DFT results

rev-vdW-DF2 predicts that RuO(CH₂CHCHCH₂)(ads) → RuO(ads) + CH₂CHCHCH₂(ads) on Ru(0001) has a Ru-C bond length in the transition state (breaking bond) of 3.06 angstrom, a TS imaginary mode frequency with a frozen slab (absolute value) of 30 cm-1, a net atomic Bader charges summed over the adsorbate in the transition state of -0.49 e and a zero-point energy correction to the forward activation energy of -0.04 eV.